- palladium tetrachloride (C2/c): r2SCAN+rVV10 hole effective mass at 6 degrees from the crystallographic c direction 1.8 m_0, hole mass along the b-axis 2.2 m_0, mh* (6° from a*) 10 m_0
- cadmium oxide (I4/m): r2SCAN valence-band hole effective mass within the ab plane 2.1 m_0, effective hole mass along the crystallographic c axis 1.3 m_0
- TaMnCu6S8 (P-4m2): r2SCAN valence-band hole effective mass within the ab plane 2.1 m_0, effective hole mass along the crystallographic c axis 1.1 m_0
- RbKOHCl (P2_1/m): r2SCAN hole mass along the b-axis 11 m_0
- Ca2Rb3H4F3 (Immm): r2SCAN hole mass along the b-axis 2.6 m_0, hole effective mass along the a axis 3.8 m_0, effective hole mass along the crystallographic c axis 20 m_0
- BaZnOTe (P63mc): r2SCAN+rVV10 valence-band hole effective mass within the ab plane 0.49 m_0, effective hole mass along the crystallographic c axis 2.2 m_0
- ordered PbBr0.5Cl1.5 (P3m1): r2SCAN+rVV10 valence-band hole effective mass within the ab plane 1.8 m_0
- ZnIn2Te2Se2 (P1): r2SCAN+rVV10 hole effective mass along a direction 10° from [01−1] 0.17 m_0, mh* (15° from a*) 0.94 m_0, hole effective mass at 19° from the normal to the ac plane 3.5 m_0
- RaHBr (P4/nmm): r2SCAN+rVV10 valence-band hole effective mass within the ab plane 5.9 m_0, effective hole mass along the crystallographic c axis 0.54 m_0
- TlSi3BO8 (P-1): r2SCAN hole effective mass at 13° from the normal to the ac plane 3.4 m_0, hole effective mass along a direction 13° from [1−11] 4.8 m_0
- NaLi2CeBi2 (P-3m1): r2SCAN+rVV10 valence-band hole effective mass within the ab plane 1.6 m_0, effective hole mass along the crystallographic c axis 0.22 m_0
- C10H6CoN6NaO8 (P-1): r2SCAN+rVV10 hole effective mass along a direction 8° from [1−11] 7.0 m_0, hole effective mass along a direction 20° from [011] 27 m_0
- lanthanum fluoride (Pmmn): r2SCAN effective hole mass along the crystallographic c axis 2.1 m_0, hole mass along the b-axis 5.6 m_0, hole effective mass along the a axis 7.7 m_0
- AcScO2S (P4mm): r2SCAN valence-band hole effective mass within the ab plane 0.94 m_0, effective hole mass along the crystallographic c axis 3.2 m_0
- GaK6P5 (Pmmn): r2SCAN+rVV10 hole effective mass along the a axis 0.55 m_0, hole mass along the b-axis 2.7 m_0
- C4H4FN3O (P21/c): r2SCAN+rVV10 hole mass 3° off the a-axis 1.4 m_0, hole effective mass mh* at 3° from the (001) normal 7.4 m_0, hole mass along the b-axis 7.9 m_0
- TlNaO2 (R-3m): r2SCAN valence-band hole effective mass within the ab plane 2.1 m_0, effective hole mass along the crystallographic c axis 8.3 m_0
- TlTa3O6(SeO3)2 (P-3m1): r2SCAN valence-band hole effective mass within the ab plane 2.0 m_0
- yttrium hydride oxide (R-3m): r2SCAN valence-band hole effective mass within the ab plane 1.1 m_0, effective hole mass along the crystallographic c axis 1.6 m_0
- PbScO2F (P4mm): r2SCAN valence-band hole effective mass within the ab plane 1.5 m_0, effective hole mass along the crystallographic c axis 0.84 m_0
- zircon-type dysprosium arsenate: r2SCAN valence-band hole effective mass within the ab plane 2.5 m_0, effective hole mass along the crystallographic c axis 6.0 m_0
- C8H12CdN6S4 (P2_1/c): r2SCAN+rVV10 hole effective mass along the a axis 9.7 m_0, out-of-plane hole effective mass (⊥ ab) 18 m_0, hole mass along the b-axis 30 m_0
- AuK6Br5 (C2/m): r2SCAN+rVV10 hole effective mass along a direction 4° from [101] 8.0 m_0, hole effective mass along a direction 4° from [10−1] 19 m_0, hole mass along the b-axis 19 m_0
- HeSiO2 (R-3c): r2SCAN valence-band hole effective mass within the ab plane 2.6 m_0, effective hole mass along the crystallographic c axis 1.2 m_0